Simulation summary

| formula | space group | case | method | remark | result |
|---|---|---|---|---|---|
| Ba3Sr3AsP2Br3 | Cm | - | r2SCAN+D3(BJ)-ATM | - | volume per atom 35 Å3/atom |
| rhombohedral BaTiO3 | - | uniaxially strained by -2.4% along [1-100] | rigid-ion Morse (force field) | doubtful | strain energy 5.908 meV per atom; σ_uniaxial (tensile > 0) -6.176 GPa |
| Al2BAs3 | P3m1 | +3% biaxial strain in the (0001) plane | DFT (PBEsol) | - | volume per atom 21 Å3/atom |
| Ga2SiSe | I-42d | biaxially strained by -1% in the (100) plane | DFT (PBEsol) | without LO-TO splitting | top zone-centre optical mode 405 cm⁻¹ |